CdZnNCl [R3m], (11-20) surface, 3.5 Å film by PBE+D3 → electron affinity 3.6 eV
WZ aluminum arsenide, Be-on-Al substitution (BeAl), 1 in every 18 substituted by SevenNet-l3i5 (machine-learned potential) → substitution energy 0.7 eV